First-principles data

compound	symmetry	measured	functional	result
bcc molybdenum	-	bulk modulus = 259.77 GPa (cubic, 298 K)	optB88-vdW	bulk modulus 262 GPa
BaSrMnSnO6	No. 156	-	HSE06	largest spin moment on one atom 3.038 μB